| Crystal | Space group | System | Theory | Remark | Result |
|---|---|---|---|---|---|
| zinc-blende Si$_{0.5}$Ge$_{0.5}$ | F$\bar{4}$3m, No. 216 | silicon vacancy defect, an ordered alloy, charge -3, spin 1/2, about C2v symmetry, nucleus: Ge with 4 Si at 2.40 to 2.41 Å, 4.16 Å from the atom with the most spin, mean of 4 alike | HSE06 | - | net unpaired spin inside the atomic Voronoi polyhedron 0.017 electrons; s contribution to the site's PAW-sphere spin magnetisation 0.002 electrons; site-projected net spin of p character (PAW sphere) 0.009 electrons; d-orbital spin population in the atom's PAW sphere 0.001 electrons |
| amorphous indium-gallium oxide (3:1 In:Ga) | - | O atom (bonded to 4 In; 3.61 Å from the defect) at an O vacancy (charge +2; the missing O was bonded to 4 In; nearest metals In at 2.0 Å, In at 2.2 Å, In at 2.3 Å, In at 3.0 Å and Ga at 3.2 Å) | r2SCAN | not checked against measurements; a learned potential made the glass; without the cell's charged background, about 0.2 eV higher per unit of positive charge; with the core hole its sign may differ | initial-state contribution to the O 1s binding energy shift from the average over O atoms in the defect-free film 0.76 eV; defect-induced initial-state shift in the O 1s binding energy of the same atom 0.24 eV |
| amorphous SiO$_2$ surface with an OH density of 4.1 nm⁻² | - | reaction O-H* + MoOF4 → O-MoOF3* + HF, 1.45 nm² cell | ωB97M-V//r²SCAN+rVV10 | r2SCAN+rVV10 missed its lab check on barriers; one patch of a glass that a learned potential made; the slab has a lower form | activation barrier relative to the adsorbed state 0.60 eV; transition-state energy referenced to the reactants at infinite separation -0.43 eV |
| two-atom system of uncharged F and Bi in free space | - | lowest electronic state found, classical scattering by the repulsive part of the potential, by centre-of-mass energy | scalar-relativistic CCSD(T) | not checked against measurements | diffusion cross-section Q⁽¹⁾ at E = 100 eV 3.56 Å²; diffusion cross-section Q⁽¹⁾ at E = 300 eV 2.18 Å²; diffusion cross-section Q⁽¹⁾ at E = 1000 eV 1.11 Å²; diffusion cross-section Q⁽¹⁾ at E = 3000 eV 0.542 Å² |
| amorphous In-Ga-Zn oxide (In:Ga:Zn = 2:1:1) | - | In atom (bonded to 5 O; 3.18 Å from the defect) at interstitial H (charge +1; as a hydroxyl; nearest metals Zn at 2.3 Å, In at 2.6 Å, In at 2.7 Å, In at 2.9 Å and In at 2.9 Å) | LAK on r²SCAN geometries | such values missed their lab check, which had only other elements; a learned potential made the glass | QCC C_Q for In-115 205 MHz |
| Ge(100)-(2×1), with one H on each dimer atom | - | etch step (*Ge)2GeF2 + H2O(g) → (*Ge)GeF2(OH) + *GeH (H2O breaking the Ge-Ge back bond; once the site has reacted with 1 HF), 1.28 nm² cell | r²SCAN+rVV10 | - | outward dipole moment of the cell at the TS relative to the unreacted surface 0.02 e Å; Hirshfeld charge on the reacting O atom at the transition state -0.18 e; Hirshfeld charge on the reacting H atom at the transition state 0.04 e; μ$_⊥$(products adsorbed) − μ$_⊥$(initial surface) per cell, positive toward the vacuum -0.05 e Å |
| tetragonal (P42/nmc) ZrO2 with Co on 3.12% of the cation sites and compensating vacancies on 1.56% of the O sites | - | stress-free, one quasi-random Zr31CoO63 cell | r2SCAN | the same calculation in r2SCAN+rVV10 missed its lab check | one third of the trace of the static dielectric tensor at fixed strain 55.9; lowest principal low-frequency permittivity at constant strain, electronic plus ionic 19.0; intermediate principal value of the clamped static dielectric tensor 71.7; largest principal static ε$_r$ at constant strain 77.0 |
| monoclinic ZrO$_2$ | - | carbon interstitial defect | HSE06 | - | r$_{min}$(C–O), charge state q = +4 1.28 Å; r$_{min}$(C–O), charge state q = +2 1.31 Å; r$_{min}$(C–O), charge state q = 0 1.46 Å |
| wurtzite GaN | - | tungsten diffusing interstitially, path: the lowest for long-range travel within one plane, charge +2 | r2SCAN | a rival form or path lies close; not checked against measurements | migration volume ΔV$_m$ = ∂E$_m$/∂P 0.5 Å^3 |
| formation of the CrOBr$_2$⁺/O⁻ ion pair in electron collisions with free CrO$_2$Br$_2$ molecules | - | - | r²SCAN-D4//ωB97X-D3(BJ) | not checked against measurements; the double hybrid and the other functionals disagree | thermochemical threshold E$_{th}$(0 K) 12.87 eV |
| adsorbed SiHF$_2$ on Si-terminated CoSi$_2$(111) | - | - | rev-vdW-DF2 | - | q$_{Bader}$(ads) -0.07 e; work function change upon adsorption at one adsorbate per 1.12 nm² 0.46 eV; highest harmonic wavenumber of the adsorbate 2115 cm⁻¹ |
| amorphous oxide with a metal composition of In:Ga:Zn = 1:3:2 | - | O atom (bonded to 1 In and 2 Ga; 3.18 Å from the defect) at an O vacancy (charge +2; the missing O was bonded to 3 Ga; nearest metals Ga at 1.9 Å, Ga at 1.9 Å, Ga at 2.4 Å, Zn at 2.7 Å and Zn at 3.1 Å) | LAK on r²SCAN geometries | such values missed their lab check; a learned potential made the glass | oxygen-17 quadrupolar coupling C_Q 5.42 MHz |
| AlH$_2$Cl adsorbate on Al-terminated γ-TiAl (110) | - | - | detailed balance with unit sticking on RPBE//rev-vdW-DF2 | the same calculation in rev-vdW-DF2 missed its lab check on binding energies; a bond is so stretched that an adsorbate may be little more than its pieces | base-10 logarithm of the desorption rate constant in s⁻¹ at 200 °C 1.0; base-10 logarithm of the desorption rate constant in s⁻¹ at 300 °C 3.8; base-10 logarithm of the desorption rate constant in s⁻¹ at 400 °C 5.7 |
| reaction TiCpCl3* + H* → TiCpCl2* + HCl* on Si-terminated C54-TiSi2(111) | - | - | harmonic transition-state theory on r²SCAN+rVV10//rev-vdW-DF2 | the same calculation in rev-vdW-DF2 missed its lab check on barriers; only an estimate, as no saddle converged | log10(k$_f$/s⁻¹) at 200 °C, per site at unit coverages 2.0; log10(k$_f$/s⁻¹) at 300 °C, per site at unit coverages 3.8; log10(k$_f$/s⁻¹) at 400 °C, per site at unit coverages 5.0; log10 of the reverse reaction rate per site in s⁻¹ at unit coverages and 300 °C 10.2 |
| one niobium atom on free-standing monolayer 1H-WS$_2$ with one tungsten vacancy | - | - | r²SCAN+rVV10 | not checked against measurements; the atom falls into the opening, which then holds it; leaving the opening costs more | energy barrier for passing through the monolayer from the landing site 0.00 eV |
| V_O + 2 H near the a-HfO$_2$/a-InGa$_3$Zn$_2$O$_8$ interface | - | 2.0 Å into the amorphous HfO2 from interface 1 | HISS | one site in one model; one charge is only metastable; the same calculation in HSE06 missed its lab check | thermodynamic transition level ε(+2/0) relative to the valence band maximum of amorphous InGa$_3$Zn$_2$O$_8$ 4.39 eV |